First-principles data

| compound | symmetry | case | method | remark | result | measured |
|---|---|---|---|---|---|---|
| HfTi2Al4 | I4/mmm | (101) surface, 8.3 Å film | r²SCAN+SOC | - | density of electronic states g(E) within roughly 0.2 eV on either side of the Fermi level 0.746 states/eV per atom | - |
| lithium tantalate (LiTaO₃) | #63 | Br incorporated on the O sublattice (BrO) (next to 2 Li and 1 Ta), sublattice concentration 1/18 | revTPSS | doubtful: it includes the strain energy of another functional's geometry | substitution energy 3.75 eV | - |
| Ti4InSnC2 | P-6m2 | (11-20) surface, 4.7 Å film | HSE12s | - | density of electronic states g(E) within roughly 0.2 eV on either side of the Fermi level 0.521 states/eV per atom | - |
| Ca4Zn3Sn | R-3m | Au substituting for Zn (8-fold site), 1 in 12 | BLYP | doubtful: it includes the strain energy of another functional's geometry | substitution energy -1.25 eV | - |
| Sc₃Pt₄In | #166 | neutral In-site vacancy (VIn), 32-site supercell | DFT-r2SCAN | - | average displacement of first-nearest-neighbor atoms away from the defect site -0.002 Å; maximum change in position of a host atom 0.092 Å | - |
| NbIr | - | slab model of the (101) surface, about 9 Å thick, with tantalum in place of the outermost niobium | DFT-r2SCAN | - | work function 4.76 eV | - |
| AuInSn | #131 | - | SCAN | - | density of electronic states g(E) within roughly 0.4 eV on either side of the Fermi level 0.302 states/eV per atom | - |
| Zr₆CuGa₂ | #189 | - | DFT-r2SCAN | - | density of electronic states g(E) within roughly 0.4 eV on either side of the Fermi level 1.048 states/eV per atom | - |
| antimony selenide (Sb₂Se₃) | #11 | (010) slab, 6.0 Å thick film | DFT-HSE06 | - | computed minimum direct energy gap 1.685 eV | bulk Sb2Se3 (Pnma): smallest direct gap 1.22 eV |
| Pb2CdO2I2 | C2/m | sheet, 1 layer | DFT (LDA) | - | EA 3.42 eV | - |
| Ti2WCu4Al | P21/m | (100) surface, 11.6 Å film | r²SCAN+SOC | doubtful: it includes the strain energy of another functional's geometry | surface energy per unit area 2.28 J/m² | - |
| LaZr₂Ir₂(100) surface | #139 | 4.5 Å thick film | DFT-HSE06 | - | density of electronic states g(E) within roughly 0.2 eV on either side of the Fermi level 0.744 states/eV per atom | - |
| Zr₅Zn(110) surface | #123 | 8.9 Å thick film | HSEsol | - | density of electronic states g(E) within roughly 0.2 eV on either side of the Fermi level 1.222 states/eV per atom | - |
| CaF2-type cobalt disilicide | - | Mg incorporated on the Si sublattice (MgSi), sublattice concentration 1/16 | DFT-HSE06 | - | substitution energy 1.64 eV | - |
| NbW₃S₃Se₅ | #6 | neutral S-site vacancy (VS) (site 2 of 3), 24-atom cell, chemical potentials of the pure elements | PET-MAD-S 1.6 (machine-learned potential) | doubtful: it includes the strain energy of another functional's geometry | defect formation enthalpy ΔHf 3.80 eV | - |
| pentaniobium trisilicide (Nb₅Si₃) | #69 | Ti incorporated on the Nb sublattice (TiNb) (11-fold site), sublattice concentration 1/20 | r²SCAN+SOC | - | density of electronic states g(E) within roughly 0.4 eV on either side of the Fermi level 0.368 states/eV per atom | - |
| Co₃NiB₄ | #8 | - | MACE-MPA-0 (machine-learned potential) | - | modulus of rigidity (Hill average) 114.3 GPa; isotropic Young's modulus in the Voigt–Reuss–Hill (VRH) scheme 298.1 GPa; highest zone-center phonon frequency of the computed cell 683.6 cm-1; alloy formation enthalpy from the Cmcm parent compounds CoB and NiB 1.443 meV/atom; Hill-averaged Poisson ratio 0.304; longitudinal sound velocity vl (polycrystalline) 7.438 km s⁻¹ | - |
| Ni₃GeSi₂(100) surface | #11 | 11.4 Å thick film | r²SCAN+rVV10 | - | density of electronic states g(E) within roughly 0.2 eV on either side of the Fermi level 0.335 states/eV per atom | - |
| halite (sodium chloride) | - | - | HSE06@PBE | - | computed Eg 6.51 eV | band gap 9.0 eV (approximate, optical absorption) |
| Ti3Ta2Ru4Co | P4mm | (110) surface, 6.4 Å film | HISS | - | work function 4.71 eV | - |
| CdZn₂HgSe₃Te | #8 | - | TASK | - | directional harmonic mean hole mass ⟨1/mh*⟩⁻¹ 0.265 m_0 | - |
| LaPdAg₂In₄ | #166 | - | DFT-HSE06 | - | density of electronic states g(E) within roughly 0.2 eV on either side of the Fermi level 0.361 states/eV per atom | - |
| AgCuSb | #129 | - | DFT-HSE06 | doubtful: it includes the strain energy of another functional's geometry | formation enthalpy 0.00 eV per atom | - |
| Co₃Ag | #59 | - | PBEsol+SOC | - | net magnetic moment μ 1.30 μ_B/atom | - |